Computed values

formula & symmetry & system & functional & Bader charge of the Al atom in charge state +3 [e] & Bader charge of the Al atom in charge state +1 [e] \\
\hline
BiSbTe$_3$ & P2/m & Al$_\text{i}$ defect, ordered alloy & r2SCAN+rVV10 & 2.03 & 1.90 \\